Simulation summary

Calculations on Li3SbS4 (I4/mmm) (at 3 GPa) with DFT (PBEsol) yield a DOS near EF (about ±0.2 eV) of 0.507 states/eV per atom.
Calculations on simple cubic P (at 2.5 GPa) with rVV10 yield a DOS near EF (about ±0.2 eV) of 0.334 states/eV per atom and an avg. Fermi velocity vF of 15.34 10⁵ m/s.
With rev-vdW-DF2, we obtain for LuMn2Sn2 (I4/mmm) (-4.5% biaxial strain in the (100) plane) (remark: not the ground state) a DOS near EF (about ±0.2 eV) of 1.093 states/eV per atom and a maximum local spin moment of 2.778 μB.
Calculations on rhombohedral InGa2BSb4 (R3m) with LAK yield a DOS near EF (about ±0.2 eV) of 0.055 states/eV per atom.
Calculations on orthorhombic CuBi (Pmma) (+2% biaxial strain in the (001) plane, other dimensions held) with rev-vdW-DF2 (remark: doubtful) yield a DOS near EF (about ±0.2 eV) of 0.369 states/eV per atom.
Calculations on tetragonal Y2OsPt3Si4 (P-4m2) (-2.4% biaxial strain in the (001) plane) with vdW-DF yield a DOS near EF (about ±0.2 eV) of 0.358 states/eV per atom.
With DFT-LDA, we obtain for Ni4In3 (I4/mmm) (remark: doubtful) a DOS near EF (about ±0.2 eV) of 0.726 states/eV per atom.
Calculations on hexagonal ZrAu2Al (P63/mmc) (-0.8% biaxial strain in the (0001) plane) with DFT (PBEsol) yield a DOS near EF (about ±0.2 eV) of 0.515 states/eV per atom, a strain energy of 1.965 meV atom⁻¹ and an average in-plane stress (tensile positive) of -2.172 GPa.
Calculations on Ga3P2As (Immm) with mBEEF yield a DOS near EF (about ±0.2 eV) of 0.496 states/eV per atom.
With mBEEF, we obtain for PdAuSb2 (P-3m1) (at 2 GPa) a DOS near EF (about ±0.2 eV) of 0.387 states/eV per atom and an avg. Fermi velocity vF of 8.061 10⁵ m/s.
Calculations on Nb2Pt3 (P3m1) (at 12 GPa) with DFT (PBEsol) yield a DOS near EF (about ±0.2 eV) of 0.831 states/eV per atom.
With DFT-LDA, we obtain for CaCrCoC2 (I-4m2) a DOS near EF (about ±0.2 eV) of 0.857 states/eV per atom and a maximum local spin moment of 0.002 μB.
With HSE06 hybrid DFT, we obtain for tetragonal NbNi2Al5 (I4/mmm) a DOS near EF (about ±0.2 eV) of 0.182 states/eV per atom, a modulus of rigidity (Hill average) of 97.05 GPa, a VRH Young's modulus of 238.4 GPa, an elastic stiffness coefficient c11 of 278.1 GPa, an elastic stiffness coefficient c12 of 66.70 GPa and an elastic stiffness coefficient c13 of 93.04 GPa.
With DFT (PBEsol), we obtain for MoPt3 (Pm-3m) (-1.5% biaxial strain in the (001) plane) a DOS near EF (about ±0.2 eV) of 1.190 states/eV per atom, a DOS spin polarization near EF of 10.15 %, a maximum local spin moment of 1.067 μB, a strain energy of 7.700 meV atom⁻¹ and an average in-plane stress (tensile positive) of -5.440 GPa.
Calculations on orthorhombic KGaOS (Pmm2) (on the lattice of KGaOSe) with r2SCAN meta-GGA yield a DOS near EF (about ±0.2 eV) of 0.079 states/eV per atom.
Calculations on hexagonal LaIr3Ni2 (P6/mmm) with BLYP yield a DOS near EF (about ±0.2 eV) of 0.882 states/eV per atom.
With r2SCAN meta-GGA, we obtain for orthorhombic Nb5Pb (Cmmm) (+1% biaxial strain in the (010) plane, other dimensions held) a DOS near EF (about ±0.2 eV) of 0.799 states/eV per atom, a strain energy of 4.240 meV atom⁻¹ and an average in-plane stress (tensile positive) of 3.457 GPa.
Calculations on tetragonal VPt3Zn2 (P4/mmm) with DFT-LDA yield a DOS near EF (about ±0.2 eV) of 0.523 states/eV per atom.
With HSE06 hybrid DFT, we obtain for tetragonal Nb2VAu2 (I4/mmm) a DOS near EF (about ±0.2 eV) of 0.589 states/eV per atom.
With HSE06 hybrid DFT, we obtain for orthorhombic Co2Cu3Al3 (Pmmm) a DOS near EF (about ±0.2 eV) of 0.211 states/eV per atom, a DOS spin polarization near EF of -6.20 % and a maximum local spin moment of 1.697 μB.
Calculations on Cu4Zn3 (Immm) with r²SCAN+rVV10 yield a DOS near EF (about ±0.2 eV) of 0.256 states/eV per atom.
With r2SCAN meta-GGA, we obtain for tetragonal ordered TiIn0.8Ga0.2 (P4/mmm) (-3% uniaxial strain along [110]) a DOS near EF (about ±0.2 eV) of 0.710 states/eV per atom, a strain energy of 6.315 meV atom⁻¹ and a uniaxial stress (tension positive) of -3.472 GPa.
With vdW-DF-cx, we obtain for orthorhombic Ru3Co2Rh3 (Pmm2) a DOS near EF (about ±0.2 eV) of 1.266 states/eV per atom, a DOS spin polarization near EF of 1.56 % and a maximum local spin moment of 1.154 μB.
With revTPSS, we obtain for hexagonal ZrAuGa (P63/mmc) a DOS near EF (about ±0.2 eV) of 0.767 states/eV per atom.
Calculations on hexagonal CaRh3Sn2 (P6/mmm) with DFT-LDA (remark: doubtful) yield a DOS near EF (about ±0.2 eV) of 0.395 states/eV per atom.
Calculations on hexagonal ZrTe2 (P63mc) with r²SCAN+D3(BJ) yield a DOS near EF (about ±0.2 eV) of 0.248 states/eV per atom, a modulus of rigidity (Hill average) of 15.92 GPa, a VRH Young's modulus of 39.51 GPa, an elastic stiffness coefficient c11 of 71.13 GPa, an elastic stiffness coefficient c12 of 14.82 GPa and an elastic stiffness coefficient c13 of 9.69 GPa.
Calculations on monoclinic HfZrTaSe6 (Cm) (on the lattice of HfZrTaS6) with vdW-DF-C09 yield a DOS near EF (about ±0.2 eV) of 0.315 states/eV per atom.
Calculations on monoclinic Ti3Se4 (C2/m) (+2.4% shear strain between [010] and [001]) with r²SCAN-L yield a DOS near EF (about ±0.2 eV) of 0.712 states/eV per atom and a DOS spin polarization near EF of 23.48 %.
Calculations on MgHg2S2Se (I4mm) with HSE06 hybrid DFT yield a DOS near EF (about ±0.2 eV) of 0.128 states/eV per atom.
With DFT (PBEsol), we obtain for NaTi2O4 (Imm2) a DOS near EF (about ±0.2 eV) of 0.174 states/eV per atom and a relative total energy (Pnma phase taken as zero) of 82.67 meV atom⁻¹.
Calculations on tetragonal LaCuGa3 (I4mm) (+1% uniaxial strain along [110]) with WC yield a DOS near EF (about ±0.2 eV) of 0.324 states/eV per atom, a strain energy of 0.646 meV atom⁻¹ and a uniaxial stress (tension positive) of 1.046 GPa.
Calculations on hexagonal PdNi7 (P-6m2) with BEEF-vdW yield a DOS near EF (about ±0.2 eV) of 1.987 states/eV per atom, a DOS spin polarization near EF of -83.95 % and a maximum local spin moment of 0.664 μB.